InGaZnO4 (P2/m), Zn_Ga-Va_Ga, ordered cations, spin moment of 0 μB in the -2 charge state and 1 μB in the -3 charge state, with the -2 state in a metastable geometry by hybrid DFT (HSE06) (remark: one charge is never the lowest (negative U); may be a broken-symmetry spin state; the pair isn't bound at some charges) -> generalized coordinate change ΔQ, charge states -2/-3 4.50 amu^½ Å, maximum ionic displacement between the -2 and -3 charge states 0.32 angstrom
monoclinic HfO2 (P21/c), Ta on Hf's site next to interstitial H, net spin 1 μB at charge -1 and 2 μB at charge -2, in a metastable form at charge -1 by hybrid DFT (HSE06) (remark: the pair isn't bound at some charges) -> generalized coordinate change ΔQ, charge states -1/-2 1.82 amu^½ Å, maximum ionic displacement between the -1 and -2 charge states 0.15 angstrom
4H-SiC, Va_C-H_i, C(h) site, total magnetization 0 μ_B (q = +3) and 1 μ_B (q = +2), metastable structure at q = +3 by DFT (r2SCAN) (remark: one charge is never the lowest (negative U)) -> generalized coordinate change ΔQ, charge states +3/+2 1.35 amu^½ Å, maximum ionic displacement between the +3 and +2 charge states 0.72 angstrom
wurtzite AlN (P63mc), Co on Al's site, net spin 5 μB at charge +1 and 4 μB at charge 0 by HISS -> generalized coordinate change ΔQ, charge states +1/0 0.70 amu^½ Å, maximum ionic displacement between the +1 and 0 charge states 0.05 angstrom
HfZrO4 (Pc), F_O-H_i, O position, neighbour shell 1 Hf + 2 Zr averaging 2.11 Å, spin moment 0 μB at q = 0, 1 μB at q = -1 by hybrid DFT (HSE06) (remark: one charge is never the lowest (negative U)) -> generalized coordinate change ΔQ, charge states 0/-1 3.16 amu^½ Å, maximum ionic displacement between the 0 and -1 charge states 0.28 angstrom
quartz (SiO2) (P3221), C_O-K_i, total magnetic moment 2 μB for q = +1 and 1 μB for q = 0, metastable configuration at q = 0 by hybrid DFT (HSE06) -> generalized coordinate change ΔQ, charge states +1/0 2.78 amu^½ Å, maximum ionic displacement between the +1 and 0 charge states 0.21 angstrom
wurtzite GaN, Li_Ga-S_N, N↑ − N↓ equivalent to 2 μB at q = +1 and 1 μB at q = 0 by HISS -> generalized coordinate change ΔQ, charge states +1/0 1.95 amu^½ Å, maximum ionic displacement between the +1 and 0 charge states 0.20 angstrom